DFT results

| formula | case | theory | remark | ²⁹Si isotropic hyperfine coupling constant [MHz] | A_dip(²⁹Si) (A∥ = A_iso + 2A_dip) [MHz] |
|---|---|---|---|---|---|
| 4H-CSi | Os replacing Si (Os_{Si}), 4H polytype, charge +1, spin 1/2, on the quasi-cubic site of Si, about Cs symmetry, nucleus: Si with 4 C at 1.87 to 1.90 Å, 3.14 Å from the atom with the most spin, mean of 2 alike | r2SCAN on HSE06 geometries | the isotropic part lacks core polarization | -26.6 | -3.48 |
| Si | Te–Te defect pair (Te_{Si}–Te_{Si}), charge +1, spin 1/2, about C3v symmetry, nucleus: Si with 3 Si at 2.33 to 2.35 Å and 1 Te at 2.57 Å, 4.88 Å from the atom with the most spin, mean of 3 alike | PBEsol on HSE06 geometries | probably depends on the cell's size; the isotropic part lacks core polarization | -2.11 | -0.92 |